According to harmonic transition-state theory on RPBE//rev-vdW-DF2, CH₃CH₂CH* dissociation into CH₃CH₂C* + H* on ScSi(010) (Sc/Si termination, c < a < b setting) (remark: the program warned about an electronic state) has a log10(k_1/s⁻¹), forward step, T = 200 °C of 4.8, a log10(k_1/s⁻¹), forward step, T = 300 °C of 6.4, a log10(k_1/s⁻¹), forward step, T = 400 °C of 7.4 and a base-10 logarithm of the per-site reverse rate constant in s⁻¹ at 300 °C and unit coverages of 4.0.
At the ωB97X-D3(BJ) level, gaseous HfCp(OH)⁻ (doublet, anion of: (cyclopentadienyl)(hydroxo)hafnium) shows a shortest distance from the central hafnium atom to a ligand carbon atom of 2.473 angstrom, a longest Hf–C distance from the central atom to a ligand of 2.613 angstrom, a distance between the hafnium and oxygen atoms of 1.951 angstrom and an angle between the Hf–Cp centroid vector and the Hf–O bond of 177 °.
At the r2SCAN+rVV10 level, a C atom (in C2H6N; bonded to 3 H and N; C-N 1.45 Å) of reacted SiMe2(NMe2)2 (split into C4H12NSi (on Hf and O) and C2H6N (on Hf)) on pristine (1̄11) facet of m-HfO₂ (coverage 0.76 per nm²) (remark: other products may be lower) shows a d(C–H) of 1.10 angstrom and a height along the surface normal, measured from the adsorbate-free slab's topmost heavy atom of 1.5 angstrom.
At the vdW-DF2 level, HfCp2Me2 adsorbed on W(110), with half a layer of O in threefold hollows (2×1) (coverage 0.88 per nm², intact) (remark: at best metastable, as a reacted form is lower in r2SCAN+rVV10) shows a minimum C-W distance between adsorbate C and surface W of 2.44 angstrom.
At the PBE0-D3(BJ)/SMD//B3LYP-D4 level, the aqueous reaction H3PO4 + Sn(OH)2(CH3)(OSn(OH)2(CH3)) → Sn(OH)3(CH3) + Sn(OH)2(CH3)(OP(O)(OH)2) (undissociated molecules at 1 mol/L in pure water, no explicit solvent) (remark: checked against only a few measurements) shows a change in Gibbs energy on reaction at 25 °C of -31.0 kJ mol⁻¹.
At the ωB97M-V/SMD//B3LYP-D4 level, the solution-phase reaction H₂O₂ + SiH(OSiH₃)₃ → H₂O + Si(OH)(OSiH₃)₃ (solvent: water) (undissociated molecules at 1 mol/L in pure water, no explicit solvent) (remark: checked against only a few measurements) shows a change in Gibbs energy on reaction at 25 °C of -442.8 kJ mol⁻¹ and an electronic energy of reaction of -461.3 kJ mol⁻¹.
According to r2SCAN+rVV10, a Cl atom (bonded to Hf; accepting an H bond from N, accepting an H bond from O; one of 4 alike) of intact adsorbed HfCl4 on (0001) face of beta-Si₃N₄ bearing 6.0 OH and 6.0 NH species per square nanometre (coverage 0.67 per nm²) (remark: the surface is metastable, as it has a lower form; a bond of the surface opens) has a d(Cl–Hf) of 2.45 angstrom, a H···A hydrogen-bond length (accepted from N) of 2.60 angstrom, a H···A hydrogen-bond length (accepted from O) of 2.35 angstrom and a height along the surface normal, measured from the adsorbate-free slab's topmost heavy atom of 1.9 angstrom.
According to HSE06 ΔSCF on r2SCAN+rVV10 geometries, an N atom (in H8NSi3; bonded to 3 Si, and to Al of the surface) of reacted trisilylamine (split into H8NSi3 (on Al and O) and H (on Al)) on bare (0001) surface of α-Al₂O₃ (coverage 0.73 per nm²) (remark: its lab check passed, but had no case like this; other products may be lower) has a N 1s BE (vs. E_vac of the adsorbate-free surface, one-point calibration to experiment) of 402.66 eV.
At the RPBE//rev-vdW-DF2 level, Mo(CO)₃ on the (321) surface of molybdenum (remark: the same calculation in rev-vdW-DF2 missed its lab check) shows a formation energy relative to Mo(s), CH₄(g), H₂O(g) and H₂(g) of 3.76 eV.
At the a mean-field microkinetic model on r2SCAN+rVV10//rev-vdW-DF2 (worse than guessing on published processes) level, thermal ALD of Ir on Ir(111) using Ir(Me-amd)(CO)₂ and CH₃CH(CH₃)OH (doses: 10 Pa for 2 s then 100 Pa for 10 s, with 5 s purges, Me-amd: N,N'-dimethylacetamidinate) (remark: this model missed its lab check; the model has no sink for the precursor's carbon, so any that stays limits growth; unlimited, CVD-like growth from an endless supply of gas, with solid C favoured) shows a net Ir GPC at 300 °C of 0.81 atoms/nm² and a net Ir GPC at 400 °C of 28 atoms/nm².
At the PBEsol level, interstitial Sn (Snᵢ) diffusion in 4H-silicon carbide (path: the lowest for long-range travel within one plane, charge +2) (remark: not checked against measurements) shows a barrier height for migration of 3.29 eV.
At the scalar-relativistic ωB97M-V level, an isolated Ne⁰–Pd⁰ atom pair (lowest electronic state found, head-on collision, by centre-of-mass energy) (remark: not checked against measurements) shows a minimum internuclear distance at a collision energy of 1 eV of 1.948 angstrom, a minimum internuclear distance at a collision energy of 3 eV of 1.698 angstrom, a minimum internuclear distance at a collision energy of 10 eV of 1.433 angstrom, a minimum internuclear distance at a collision energy of 30 eV of 1.195 angstrom, a minimum internuclear distance at a collision energy of 100 eV of 0.930 angstrom and a minimum internuclear distance at a collision energy of 300 eV of 0.696 angstrom.
At the r2SCAN+rVV10 level, RuO4 adsorbed on a full inhibitor layer of 2,2,6,6-tetramethyl-3,5-heptanedione (enol) (bound by Hthd → C11H19O2* + ½ H2; 1.9 per nm²), less one molecule per cell, on bare ruthenium(0001) (1.57 nm² cell) (remark: the adsorbed precursor has a lower state, perhaps behind a barrier) shows a closest O···Ru contact, O of the molecule to Ru of the surface of 1.93 angstrom, a Ru height of the precursor above the pristine layer's top heavy atom of -2.1 angstrom and a net Bader charge of the adsorbed molecule of -1.47 e.
At the HSE06 on r2SCAN geometries level, an O atom (bonded to 3 In and 1 Zn; 3.30 Å from the defect) at interstitial H (charge -1; as H on metal; nearest metals In at 1.8 Å, In at 2.1 Å, In at 2.7 Å, Zn at 3.1 Å and Zn at 3.4 Å) in amorphous In-Zn oxide (In:Zn = 2:1) (remark: such values missed their lab check; a learned potential made the glass; usually not the lowest form at this charge) shows a C_Q(¹⁷O) of -1.53 MHz.
At the LAK on r2SCAN geometries level, an O atom (bonded to 1 In and 3 Zn; 3.46 Å from the defect) at an O vacancy (charge +2; the missing O was bonded to 3 In and 2 Zn; nearest metals In at 2.5 Å, In at 2.5 Å, Zn at 2.5 Å, In at 2.6 Å and Zn at 2.7 Å) in amorphous In-Zn-O with In:Zn = 1:5 (remark: such values missed their lab check; a learned potential made the glass) shows a C_Q(¹⁷O) of -1.75 MHz.
According to HSE06 + a hydrogenic model with r2SCAN's band mass, a substitutional Er impurity at the Sn site in alpha-stannous oxide (remark: an unsure finite-size correction; this method missed its lab check; 4f levels left out) has a donor level (+/0) above E_v of 0.33 eV and a donor level (+/0) below E_c of 0.01 eV.
At the scalar-relativistic ωB97M-V level, an isolated Li⁰–Nb⁰ atom pair (lowest electronic state found, relative to the separate atoms) (remark: not checked against measurements) shows an interatomic potential energy U(r) at r = 0.1 Å of 8467.0 eV, an interatomic potential energy U(r) at r = 0.125 Å of 5850.6 eV, an interatomic potential energy U(r) at r = 0.15 Å of 4232.2 eV, an interatomic potential energy U(r) at r = 0.2 Å of 2460.7 eV, an interatomic potential energy U(r) at r = 0.25 Å of 1593.9 eV and an interatomic potential energy U(r) at r = 0.3 Å of 1101.7 eV.
At the ωB97M-V//PBE0-D3(BJ) level, the gas-phase reaction AlH2(NiPr2) → AlH3 + iPrN=CMe2 (remark: not checked against measurements) shows a ΔH_298K for the reaction of 160.6 kJ mol⁻¹, a reaction Gibbs free energy at 298 K and 1 bar of 110 kJ mol⁻¹, a reaction Gibbs free energy at 500 K and 1 bar of 75 kJ mol⁻¹ and a reaction Gibbs free energy at 700 K and 1 bar of 42 kJ mol⁻¹.
At the CCSD(T)//ωB97X-D3(BJ) level, the gas-phase dissociation PH2(tBu) → PH2 + tBu (remark: not checked against measurements) shows a bond dissociation energy D_0 of 2.81 eV.
At the transition-state theory on PBE0-D3(BJ) level, the gas-phase reaction NiF2 + H2 → NiHF + HF (remark: not checked against measurements; the saddle lies below the separated products; oxidative addition wasn't searched) shows a log10(k′/s⁻¹), with k′ the pseudo-first-order rate constant at 100 Pa co-reactant and 200 °C of -2.2, a log10(k′/s⁻¹), with k′ the pseudo-first-order rate constant at 100 Pa co-reactant and 300 °C of -0.9 and a log10(k′/s⁻¹), with k′ the pseudo-first-order rate constant at 100 Pa co-reactant and 400 °C of -0.1.
At the optB88-vdW//rev-vdW-DF2 level, Al(CH₃)₃Cl(ads) + Ti(CH₃)Cl₂(ads) → Ti(CH₃)₂Cl₂(ads) + Al(CH₃)₂Cl(ads) on Al-terminated γ-TiAl(110) (remark: the same calculation in rev-vdW-DF2 missed its lab check; the saddle is only one stage's, and another may be higher; DFT didn't follow the whole path) shows a transition-state energy relative to the separately adsorbed reactants of 0.21 eV.
At the ωB97M-V//ωB97X-D3(BJ) level, the gas-phase dissociation Zr(OMe)2⁻ → Zr(OMe)⁻ + OCH3 (remark: not checked against measurements) shows an energy of dissociation at 0 K of 5.15 eV.
At the PBEsol on HSE06 geometries level, interstitial H (charge -1; 8.8 Å into the Si from the interface; nearest its centre are H at 0.0 Å, Si at 1.7 Å and Si at 2.4 Å) in a stack of SiO2 on Si(001) under 1.5% biaxial tension (remark: atoms' shifts narrowly missed their lab check; one small model of the interface) shows a mean initial-state Si 2p core-electron binding energy shift (ΔCEBE) induced by the defect on 2 atoms lying 3.0 Å from its centre of -0.27 eV, an initial-state shift in the 2p binding energy of one silicon atom caused by the defect centered 4.2 Å away of -0.48 eV, a mean initial-state Si 2p core-electron binding energy shift (ΔCEBE) induced by the defect on 2 atoms lying 4.3 Å from its centre of -0.27 eV and a mean initial-state Si 2p core-electron binding energy shift (ΔCEBE) induced by the defect on 3 atoms lying 4.4 Å from its centre of -0.25 eV.
According to rev-vdW-DF2, substitutional defect C_Sn in an unsupported 1T-SnS₂ sheet one monolayer thick (remark: a lower bound, as the guest's own compounds aren't counted; not checked against measurements) has a neutral formation energy, Sn-rich, with C from graphite of 4.18 eV and a neutral formation energy, S-rich, with C from graphite of 3.07 eV.